Computed values

1. SnGeSe₂, two-dimensional (2D) nanosheet, uniaxial strain of +2% parallel to the shortest primitive vector: r2SCAN meta-GGA (remark: doubtful: it relaxed to a cell whose proportions differ from the given one's by over 8%) electron affinity 3.59 eV
2. BiSbSeTe₂, two-dimensional (2D) nanosheet, -1.5% equibiaxial in-plane strain: DFT (PBEsol) (remark: doubtful) electron affinity 4.27 eV
3. Mo2SeS3, sheet, -0.8% biaxial strain in its plane: PW91 electron affinity 4.12 eV
4. In5GaSe6, sheet, +3% biaxial strain in its plane: r²SCAN+rVV10 electron affinity 4.50 eV
5. indium(I) iodide, two-dimensional (2D) nanosheet: DFT-LDA electron affinity 3.00 eV
6. CdInAlS4, sheet: TPSS (remark: doubtful) electron affinity 4.17 eV
7. Mo₂SSe₃, two-dimensional (2D) nanosheet, uniaxial strain of +3.2% parallel to the shortest primitive vector, no Poisson relaxation: DFT-LDA (remark: doubtful) electron affinity 3.95 eV
8. MoSSe, two-dimensional (2D) nanosheet, +3% equibiaxial in-plane strain: WC (remark: doubtful) electron affinity 4.12 eV